Computed values

Mn2Ni2PdCu (space group P4/mmm); DFT (r2SCAN); atomic volume: 12.7 Å3/atom
Pd2PtC2 (space group C2); DFT (PBEsol); atomic volume: 12.2 Å3/atom
CsRbIrCl4Br2 (space group I-4m2), +3.6% isotropic strain within the (001) plane; DFT (PBEsol); atomic volume: 29.7 Å3/atom
Ca4Ni4Al (space group C2/m), +1.5% isotropic strain within the (010) plane; DFT (r2SCAN); atomic volume: 20.8 Å3/atom